## cubic titanium trialuminide, Nb-on-Ti substitution (Nb(Ti)), 1 in every 8 substituted
DFT-LDA results
density of states within about 0.4 eV of the Fermi level: 0.568 states/eV per atom

## HfV6P4 (P-6m2, #187)
HSE12s results
density of states within about 0.4 eV of the Fermi level: 0.557 states/eV per atom